First-principles data

orthorhombic Cd₂Zn₃S₂Se₃ (#44) | r²SCAN | ΔE_f -0.84 eV atom⁻¹
monoclinic Cd₂Zn₄S₂TeSe₃ (#8), under uniaxial strain of +2% in the [001] direction, other dimensions fixed | HSE06 | average nearest-neighbor distance 2.460 Å | d_min(Se–first shell) 2.469 Å | longest Se–X distance (X = first-shell neighbor) 2.702 Å
trigonal Hf₄TiSSe₉ (#156) | vdW-DF2 (remark: doubtful: it includes the strain energy of another functional's geometry) | ΔE_f -1.30 eV atom⁻¹
tetragonal MgCdZnSnS₄ (#82) | HSE06 | calculated direct band gap 2.541 eV | direction-averaged hole mass m_h (harmonic mean) 0.702 mₑ